First-principles data

Crystal  Functional  Remark  Result
La/a-ZrO<sub>2</sub> stack  DFT (r2SCAN)  a learned potential made the glass; this method failed a lab check: effective work function on HfO₂  effective work function (EWF) 3.57 eV
Ti<sub>3</sub>Be/a-HfO<sub>2</sub> stack  DFT (r2SCAN)  a learned potential made the glass; this method failed a lab check: effective work function on HfO₂  effective work function (EWF) 3.58 eV
Sr<sub>3</sub>Ti/a-ZrO<sub>2</sub> stack  DFT (r2SCAN)  a learned potential made the glass; this method failed a lab check: effective work function on HfO₂  effective work function (EWF) 3.55 eV
PdSn on amorphous Al2O3  DFT (r2SCAN)  a learned potential made the glass; this method failed a lab check: effective work function on HfO₂  effective work function (EWF) 4.21 eV
Ir3Hf on amorphous HfSiO4  DFT (r2SCAN)  a learned potential made the glass; this method failed a lab check: effective work function on HfO₂  effective work function (EWF) 4.41 eV
Mn<sub>3</sub>Co/a-ZrO<sub>2</sub> stack  DFT (r2SCAN)  a learned potential made the glass; this method failed a lab check: effective work function on HfO₂  effective work function (EWF) 4.21 eV
Ir<sub>3</sub>Ga/a-HfSiO<sub>4</sub> stack  DFT (r2SCAN)  a learned potential made the glass; this method failed a lab check: effective work function on HfO₂  effective work function (EWF) 4.74 eV
W on amorphous HfSiO4  DFT (r2SCAN)  a learned potential made the glass; this method failed a lab check: effective work function on HfO₂  effective work function (EWF) 4.29 eV
CaZr/a-ZrO<sub>2</sub> stack  DFT (r2SCAN)  a learned potential made the glass; this method failed a lab check: effective work function on HfO₂  effective work function (EWF) 3.59 eV
Tc<sub>3</sub>Y/a-ZrO<sub>2</sub> stack  DFT (r2SCAN)  a learned potential made the glass; this method failed a lab check: effective work function on HfO₂  effective work function (EWF) 3.68 eV
Hf<sub>3</sub>V/a-HfO<sub>2</sub> stack  DFT (r2SCAN)  a learned potential made the glass; this method failed a lab check: effective work function on HfO₂  effective work function (EWF) 3.53 eV
Ca<sub>3</sub>V/a-HfO<sub>2</sub> stack  DFT (r2SCAN)  a learned potential made the glass; this method failed a lab check: effective work function on HfO₂  effective work function (EWF) 3.23 eV
RuW on amorphous Al2O3  DFT (r2SCAN)  a learned potential made the glass; this method failed a lab check: effective work function on HfO₂  effective work function (EWF) 4.30 eV
RuTa/a-SiO<sub>2</sub> stack  DFT (r2SCAN)  a learned potential made the glass  effective work function (EWF) 4.14 eV; work function of the separated electrode 4.17 eV; unrelaxed work of separation 1.78 J/m^2
AuHf/a-Al<sub>2</sub>O<sub>3</sub> stack  DFT (r2SCAN)  a learned potential made the glass; this method failed a lab check: effective work function on HfO₂  effective work function (EWF) 3.80 eV
Ti<sub>3</sub>Au/a-SiO<sub>2</sub> stack  DFT (r2SCAN)  a learned potential made the glass  effective work function (EWF) 3.94 eV; work function of the separated electrode 3.68 eV; unrelaxed work of separation 2.16 J/m^2
RhSb/a-SiO<sub>2</sub> stack  DFT (r2SCAN)  a learned potential made the glass  effective work function (EWF) 4.47 eV; work function of the separated electrode 4.54 eV; unrelaxed work of separation 0.036 J/m^2
AlSn/a-Al<sub>2</sub>O<sub>3</sub> stack  DFT (r2SCAN)  a learned potential made the glass; this method failed a lab check: effective work function on HfO₂  effective work function (EWF) 3.94 eV
BaNi/a-Al<sub>2</sub>O<sub>3</sub> stack  DFT (r2SCAN)  a learned potential made the glass; this method failed a lab check: effective work function on HfO₂  effective work function (EWF) 3.31 eV
BeY/a-Al<sub>2</sub>O<sub>3</sub> stack  DFT (r2SCAN)  a learned potential made the glass; this method failed a lab check: effective work function on HfO₂  effective work function (EWF) 3.43 eV
Pt<sub>3</sub>Y/a-SiO<sub>2</sub> stack  DFT (r2SCAN)  a learned potential made the glass  effective work function (EWF) 4.05 eV; work function of the separated electrode 3.73 eV; unrelaxed work of separation 0.974 J/m^2